First-principles data

When the point defect Hf_Zr (14-fold site) in monoclinic Zr6Ru5Pd in No. 12 (on 1 of 12 sublattice sites) is calculated with r²SCAN-L, the near-Fermi-level density of states (DOS, window half-width ≈ 0.4 eV) is 0.576 states/eV per atom.
We ran DFT-HSE06 on trigonal RhPt4Cu7 in No. 164 and found that its near-Fermi-level density of states (DOS, window half-width ≈ 0.4 eV) is 0.370 states/eV per atom, its Hill shear modulus is 77.48 GPa, its Young's modulus (Voigt–Reuss–Hill average) is 204.7 GPa, its stiffness matrix element C11 is 356.9 GPa, its stiffness matrix element C12 is 129.4 GPa and its stiffness matrix element C13 is 116.6 GPa.
We ran r²SCAN+D3(BJ)-ATM on tetragonal TiAgAl2 in No. 119 and found that its near-Fermi-level density of states (DOS, window half-width ≈ 0.4 eV) is 0.740 states/eV per atom.
When the neutral point defect V_Ta (site 1 of 3) in trigonal Ta3W3C2N4 in No. 156 (48-atom simulation cell) is calculated with DFT-r2SCAN, the near-Fermi-level density of states (DOS, window half-width ≈ 0.4 eV) is 0.204 states/eV per atom.
When the point defect C_B in orthorhombic MoAlB4 in No. 71 (on 1 of 16 sublattice sites) is calculated with r²SCAN+SOC, the near-Fermi-level density of states (DOS, window half-width ≈ 0.4 eV) is 0.268 states/eV per atom.
We ran DFT-HSE06 on the point defect As_N in orthorhombic MgHf3N in No. 63 (with 16.7% arsenic) and found that its near-Fermi-level density of states (DOS, window half-width ≈ 0.4 eV) is 0.376 states/eV per atom.
We ran DFT-r2SCAN on a neutral Hf vacancy (site 1 of 2) in Hf4AlC2Te in P-6m2 (32-atom cell) and found that its near-Fermi-level density of states (DOS, window half-width ≈ 0.4 eV) is 0.296 states/eV per atom.
We ran DFT-r2SCAN on trigonal AcCoOsO6 in No. 149 and found that its near-Fermi-level density of states (DOS, window half-width ≈ 0.4 eV) is 0.299 states/eV per atom, its spin polarization near EF is 97.54 % and its highest spin moment of any atom is 1.128 Bohr magnetons.
We ran optB86b-vdW on the point defect Ge_Sb in cubic PdNiSb in No. 216 (on 1 of 8 sublattice sites) and found that its near-Fermi-level density of states (DOS, window half-width ≈ 0.4 eV) is 0.681 states/eV per atom.
When the point defect Al_Si in orthorhombic Ti2SiGe3 in No. 21 (on 1 of 6 sublattice sites) is calculated with DFT (LDA), the near-Fermi-level density of states (DOS, window half-width ≈ 0.4 eV) is 0.420 states/eV per atom.
We ran AM05 on As substituting for Ge (site 2 of 2) in BaCaRh2Ge2 in P4mm (1 in 8) (remark: doubtful: the average over energy may be far from the value at the Fermi level itself, and can even change the other way) and found that its near-Fermi-level density of states (DOS, window half-width ≈ 0.4 eV) is 0.529 states/eV per atom.
When the neutral point defect V_Co in monoclinic InCoTiS3 in No. 11 (36-atom simulation cell) is calculated with DFT-r2SCAN, the near-Fermi-level density of states (DOS, window half-width ≈ 0.4 eV) is 0.276 states/eV per atom, the spin polarization near EF is -26.87 %, the total spin moment ms of the cell is 8.997 Bohr magnetons and the highest spin moment of any atom is 1.890 Bohr magnetons.
When the point defect Au_Ru in cubic RuFeIrSi in No. 216 (with 12.5% gold) is calculated with TM, the near-Fermi-level density of states (DOS, window half-width ≈ 0.4 eV) is 0.714 states/eV per atom, the spin polarization near EF is -57.16 %, the total spin moment ms of the cell is 32.64 Bohr magnetons and the highest spin moment of any atom is 3.030 Bohr magnetons.
We ran OFR2 on CaCoNiSi2 in I-4m2 and found that its near-Fermi-level density of states (DOS, window half-width ≈ 0.4 eV) is 0.645 states/eV per atom.
When the neutral point defect Ba_i in tetragonal BaPd3Ga4 in No. 123 (32-atom simulation cell) is calculated with optB88-vdW, the near-Fermi-level density of states (DOS, window half-width ≈ 0.4 eV) is 0.448 states/eV per atom.
When the point defect Al_Pt (site 3 of 3) in tetragonal Pt5Au in No. 123 (on 1 of 20 sublattice sites) is calculated with DFT-HSE06, the near-Fermi-level density of states (DOS, window half-width ≈ 0.4 eV) is 0.817 states/eV per atom.
When monoclinic Sr2GaTe4 in No. 11 is calculated with DFT (LDA), the near-Fermi-level density of states (DOS, window half-width ≈ 0.4 eV) is 0.096 states/eV per atom.
When the point defect Nb_Hf in cubic HfSb in No. 198 (on 1 of 16 sublattice sites) is calculated with DFT-r2SCAN, the near-Fermi-level density of states (DOS, window half-width ≈ 0.4 eV) is 0.386 states/eV per atom.
We ran v2-sregTM on Co4PdNi2 in Cm and found that its near-Fermi-level density of states (DOS, window half-width ≈ 0.4 eV) is 1.084 states/eV per atom, its spin polarization near EF is -70.92 % and its highest spin moment of any atom is 1.867 Bohr magnetons.
We ran OFR2 on the point defect Sb_W in hexagonal TiW2NbSe8 in No. 187 (on 1 of 8 sublattice sites) (remark: doubtful: the cells may differ in a second way, such as a distortion that only some of them made, so their differences needn't come from the stated change) and found that its near-Fermi-level density of states (DOS, window half-width ≈ 0.4 eV) is 0.417 states/eV per atom.
We ran r²SCAN+rVV10 on MnFe5PtPd in Amm2 and found that its near-Fermi-level density of states (DOS, window half-width ≈ 0.4 eV) is 0.620 states/eV per atom, its spin polarization near EF is -54.48 % and its highest spin moment of any atom is 3.821 Bohr magnetons.
We ran r²SCAN+rVV10 on a neutral Ni vacancy (next to 6 Sn and 3 Y) in YNiSn in P31m (27-atom cell) and found that its near-Fermi-level density of states (DOS, window half-width ≈ 0.4 eV) is 0.482 states/eV per atom.
When the point defect Cu_Au (next to 11 Au and 1 Ir) in tetragonal IrAu8 in No. 139 (with 12.5% copper) is calculated with PBEsol+SOC, the near-Fermi-level density of states (DOS, window half-width ≈ 0.4 eV) is 0.569 states/eV per atom.
We ran vdW-DF-cx on Sn2Si4CGe5 in R3 and found that its near-Fermi-level density of states (DOS, window half-width ≈ 0.4 eV) is 0.149 states/eV per atom.